Calculated properties

crystal  system  functional  remark  isotropic ¹⁷O hyperfine coupling [MHz]  principal ¹⁷O hyperfine value (smallest in size) [MHz]  principal ¹⁷O hyperfine value (middle in size) [MHz]  principal ¹⁷O hyperfine value (largest in size) [MHz]
amorphous-phase InGaZnO4  O atom (neighbours Ga at 1.83 Å (which has 3 O), Zn at 1.91 Å (4 O), Zn at 1.97 Å (4 O); 3.16 Å from the defect) at an O vacancy holding one H (charge 0; as H on metal; the missing O was bonded to 1 Ga and 2 Zn; nearest metals Ga at 1.9 Å, Zn at 1.9 Å, Zn at 2.2 Å, Zn at 3.4 Å and Ga at 3.8 Å)  LAK on r²SCAN geometries  not checked against measurements; a learned potential made the glass; it may ionize in a larger cell; this form is never the stable one in HSE06  -87.0  -78.0  -78.0  -107